formula & space group & case & theory & relative coherence contribution to the lattice thermal conductivity at 300 K (BTE, machine-learned potential) [%] & 4ph share of the total scattering rate of heat-carrying phonons at 300 K (phonon BTE with an ML potential) [%] & phonon mean free path at 50% cumulative lattice thermal conductivity at 300 K (BTE, machine-learning potential) [nm] & 300 K lattice thermal conductivity (LTC) along a from the Peierls–Boltzmann equation using a machine-learned potential [W/(m·K)] & κL along b at 300 K (BTE, MLIP) [W/(m·K)] & c-axis κ_lat at 300 K from Boltzmann transport with a machine-learned force field [W/(m·K)] \\
\hline
Cs5SiBiAs2 & #62 & temperature: 300 & Boltzmann equation in PET-MAD, on a structure that the potential relaxed and DFT didn't & 38.82 & 11.1 & 9.0 & 0.25 & 0.35 & 0.24 \\